First-principles data

Calculations on AlTa₂O₆ (aluminum tantalum oxide) in Cmmm with r²SCAN yield a formation energy of -3.07 eV per atom.

With r²SCAN, we obtain for InAlAs2 in Pca21 a volume of 25.4 Å³ per atom.

Calculations on Ag₂HfI₆ (silver hafnium iodide) in Fdd2 with r²SCAN+rVV10 yield a bulk modulus of 21 GPa.

With r²SCAN, we obtain for the (1 0 2̄) facet of Sc₂TiO₅ (scandium titanium oxide) in P2₁/m a surface energy of 1.00 J/m².

With LDA, we obtain for Co2Zn2B in C2/m a bulk modulus of 171 GPa.

With r²SCAN, we obtain for TiTc₂Si₆ (titanium technetium silicide) in Fmmm a formation energy of -0.48 eV per atom.

Calculations on KCu₉ intermetallic in P3̄ with r²SCAN+rVV10 yield a net magnetic moment of 0.00 μB per atom.

Calculations on Ti₂ZnN (titanium zinc nitride) in P3̄m1 with revTPSS (remark: the magnetic order is undecided) yield a net magnetic moment of 0.07 μB per atom.

With r²SCAN, we obtain for the (101̄1) facet of Mg₂CuZn₃ intermetallic in R3̄m a surface energy of 1.19 J/m².

With GGA-PBEsol, we obtain for LiCu₃SiTe₄ in P4̄3m a bulk modulus of 58 GPa.

With r²SCAN, we obtain for LiSrGaN₂ (lithium strontium gallium nitride) in P2₁/c a net magnetic moment of 0.00 μB per atom.

Calculations on RbPt₃In₅Ga intermetallic in Pmmn with r²SCAN yield a shear modulus of 16 GPa and a Young's modulus of 42 GPa.